[r2SCAN with independent particles and HSE06's gap, where absorption reaches 1 per μm] Sr3Al2O6 in No. 139, gap: HSE06, wavelength: 589, thickness: 500 (remark: by direct transitions alone, 0.98 eV above the indirect gap): photon energy at α = 1 × 10⁴ cm⁻¹ = 4.63 eV
[r2SCAN with independent particles and HSE06's gap, where absorption reaches 1 per μm] Ca3PbS4 in No. 47, gap: HSE06, wavelength: 589, thickness: 500 (remark: by direct transitions alone, 0.24 eV above the indirect gap): photon energy at α = 1 × 10⁴ cm⁻¹ = 2.84 eV
[r2SCAN with independent particles and HSE06's gap, where absorption reaches 1 per μm] CuNbO3 in No. 12, gap: HSE06, wavelength: 589, thickness: 500 (remark: by direct transitions alone, 0.06 eV above the indirect gap): photon energy at α = 1 × 10⁴ cm⁻¹ = 2.43 eV
[r2SCAN with independent particles and HSE06's gap, where absorption reaches 1 per μm] CaZrGeO5 in No. 2: photon energy at α = 1 × 10⁴ cm⁻¹ = 5.85 eV
[r2SCAN with independent particles and HSE06's gap, where absorption reaches 1 per μm] NaInSn2 in No. 19 (remark: by direct transitions alone, 0.28 eV above the indirect gap): photon energy at α = 1 × 10⁴ cm⁻¹ = 0.78 eV
[r2SCAN with independent particles and HSE06's gap, where absorption reaches 1 per μm] orthorhombic CaHfO3 in Pnma: photon energy at α = 1 × 10⁴ cm⁻¹ = 6.28 eV
[r2SCAN with independent particles and HSE06's gap, where absorption reaches 1 per μm] K2NiF4-type Ba2SnO4, gap: HSE06, wavelength: 470, thickness: 500 (remark: by direct transitions alone, 0.40 eV above the indirect gap): photon energy at α = 1 × 10⁴ cm⁻¹ = 5.00 eV
[r2SCAN with independent particles and r2SCANh's gap, where absorption reaches 1 per μm] HgZn2Se3 in Cc, gap: own, wavelength: 589, thickness: 500: photon energy at α = 1 × 10⁴ cm⁻¹ = 1.45 eV
[r2SCAN with independent particles and HSE06's gap, where absorption reaches 1 per μm] ScAl2CON in R-3m (remark: by direct transitions alone, 1.65 eV above the indirect gap): photon energy at α = 1 × 10⁴ cm⁻¹ = 2.76 eV
[r2SCAN+rVV10 with independent particles and HSE06's gap, where absorption reaches 1 per μm] ordered In0.5Al0.5Sb in No. 115: photon energy at α = 1 × 10⁴ cm⁻¹ = 1.36 eV
[r2SCAN+rVV10 with independent particles and G0W0's gap, where absorption reaches 1 per μm] Ga2GeTe in No. 122, gap: G0W0, wavelength: 248, thickness: 500: photon energy at α = 1 × 10⁴ cm⁻¹ = 1.28 eV
[r2SCAN with independent particles and HSE06's gap, where absorption reaches 1 per μm] KNaNbOF5 in No. 129: photon energy at α = 1 × 10⁴ cm⁻¹ = 6.62 eV